Calculations on an ordered monolayer of the carboxylic acid C11H5F17O2 (R-COOH → RCOO* + H*, R = 1H,1H,2H,2H-perfluorodecyl, H* on a surface anion) on bare hexagonal La2O3(0001) (2.99 molecules per nm², 2 per cell) with rev-vdW-DF2 (remark: this kind of calculation missed its lab check; such tilts were far too large; includes a rearrangement of the surface) yield a mean tilt of the tails from the surface normal of 42.5 degrees.